hydroxylated w-ZnO(0001) with a bridging OH coverage of 5.6 nm⁻², surface Zn atom (bonded to 3 O, and to C of the adsorbate; 1.0 Å below the adsorbate-free surface's top heavy atom) beside reacted InMe3 (split into C2H6In (on O) and CH3 (on Zn)), coverage = 0.92/nm2 by HSE06 ΔSCF on r²SCAN+rVV10 geometries (remark: its lab check passed, but had no case like this; the slab has an unscreened polarization field; the slab's own field lowers the top's lines by roughly 0.2 eV against the substrate's; its calibration, in a metal, may not carry over; other products may be lower) => Zn 2p3/2 binding energy (referenced to the vacuum level of the adsorbate-free surface, calibrated to one measured line) 1023.95 eV
pristine surface of amorphous InGaZnO4, surface Zn atom (bonded to 3 O, and to C and Zn of the adsorbate; 1.5 Å below the adsorbate-free surface's top heavy atom) beside intact adsorbed ZnMe2, coverage = 0.86/nm2 by r²SCAN ΔSCF on r²SCAN+rVV10 geometries (remark: its lab check passed, but had no case like this; one small patch, and a learned potential made the glass; its calibration, in a metal, may not carry over; at best metastable, as a reacted form is lower) => Zn 2p3/2 binding energy (referenced to the vacuum level of the adsorbate-free surface, calibrated to one measured line) 1027.49 eV
bare Cu(111) slab, Zn atom (in CH3Zn; bonded to C, and to 3 Cu of the surface) of reacted ZnMe2 (split into CH3Zn (on Cu) and CH3 (on Cu)), coverage = 1.14/nm2 by r²SCAN ΔSCF on r²SCAN+rVV10 geometries (remark: its lab check passed, but had no case like this; its calibration, in a metal, may not carry over; other products may be lower) => Fermi-referenced Zn 2p3/2 XPS binding energy calibrated to a single measured peak 1021.25 eV